Calculated properties

TaW2MoN4 (P-6m2) by PBEsol -> K0 391 GPa
Mg2Ni4C (I4_1/amd), (001) slab, 11.2 Å film by MACE-MPA-0 (machine-learned potential) -> surface energy per unit area 1.50 J/m2
Ga3Al3B2P8 (R3m), Se substituting for P (site 1 of 8), 1 in 24 by HSEsol (remark: doubtful: the k-mesh, or the interpolation on it, may be too coarse) -> calculated width of the largest electronic gap close to EF 0.344 eV, calculated highest occupied to lowest unoccupied eigenvalue gap 0.000 eV, total spin moment ms of the cell 1 Bohr magnetons, maximum local spin moment 0.139 Bohr magnetons
Sr2Pt4AlGe3 (P-4m2), Si substituting for Ge (4-fold site), 1 in 12 by r2SCAN -> density of states within about 0.4 eV of the Fermi energy 0.513 states/eV per atom
PdCu3 (I4/mmm), (100) surface, 7.4 Å film by HSE06 -> density of states within about 0.2 eV of the Fermi energy 0.230 states/eV per atom
Ag9In2Ga (P4/mmm), neutral In interstitial, 24-atom cell by PBEsol (remark: doubtful) -> density of states within about 0.4 eV of the Fermi energy 0.263 states/eV per atom
CaZn2GaSi (I-4m2), (100) slab, 4.0 Å film by mBEEF -> work function Φ 4.32 eV
NaRhS2 (P-3m1), (11-20) surface, 9.0 Å film by rSCAN -> ionization potential (IP) 4.87 eV